Calculated properties

Formula & Symmetry & System & Functional & Remark & Result \\
\hline
Co2 La4 Sn5 & C2/m & (20-1) facet & the study of a molecule's splitting in DFT (r2SCAN, on a path from the gas that only a learned potential relaxed) & on (20−1) & barrier to splitting gaseous H2O in r2SCAN 0.00 eV \\
Ac1 Au3 Ge1 & I4mm & (112) facet & r2SCAN & on the Ge side of (112), with the saddle 0.32 eV below the gas & barrier to splitting gaseous H2O in r2SCAN 0.00 eV \\
Hf1 Sb1 Ti1 & Pnma & (210) facet & r2SCAN & on (210), with the saddle 0.54 eV below the gas & barrier to splitting gaseous H2O in r2SCAN 0.00 eV \\
Ru2 Si1 Ti1 & Fm-3m & (110) facet & r2SCAN & on (110), with the saddle 0.53 eV below the gas & barrier to splitting gaseous H2O in r2SCAN 0.00 eV \\
Hf2 Ni3 Si1 & P63/mmc & (10-12) facet & r2SCAN & on (10−12), with the saddle 0.95 eV below the gas & barrier to splitting gaseous H2O in r2SCAN 0.00 eV \\
ordered Hf0.75Zr0.125Ti0.125 & P-6m2 & (0001) facet & r2SCAN & on the Hf3Ti side of (0001), with the saddle 0.66 eV below the gas & barrier to splitting gaseous H2O in r2SCAN 0.00 eV \\
B2 Fe1 Mo2 & P4/mbm & (201) facet & r2SCAN & on (201), with the saddle 0.07 eV below the gas & barrier to splitting gaseous H2O in r2SCAN 0.00 eV \\
B2 La1 Ru3 & P6/mmm & (10-10) facet & r2SCAN & on (10−10), with the saddle 0.50 eV below the gas & barrier to splitting gaseous H2O in r2SCAN 0.00 eV \\
Bi4 In1 Se7 & C2/m & (001) facet & r2SCAN & on the second side of (001), O next to Bi, H to Se & barrier to splitting gaseous H2O in r2SCAN 0.83 eV; barrier to splitting adsorbed H2O in r2SCAN 1.27 eV; transition-state energy for splitting H2O in r2SCAN 0.825 eV; energy of H2O's fragments side by side in r2SCAN 0.65 eV \\
Ba1 Ga1 Ge1 & P63/mmc & (10-14) facet & r2SCAN & on (10−14), with the saddle 0.58 eV below the gas & barrier to splitting gaseous H2O in r2SCAN 0.00 eV \\
S10 Ta4 Ti1 & R3m & (0001) facet & r2SCAN & on the second side of (0001), next to S & barrier to splitting gaseous H2O in r2SCAN 2.47 eV; energy of H2O's fragments side by side in r2SCAN 1.94 eV; transition-state energy for splitting H2O in r2SCAN 2.468 eV \\
A15 Nb3Ge & Pm-3n & (211) facet & r2SCAN & on (211), with the saddle 0.64 eV below the gas & barrier to splitting gaseous H2O in r2SCAN 0.00 eV \\